Calculated properties

Formula  System  Theory  Average distance between the defect Al atom and 4 neighboring O atoms [angstrom]
zincite (zinc(II) oxide)  Na_Zn-Al_Zn, defect charge 0, C1 point symmetry  PBEsol at r2SCAN's lattice  1.794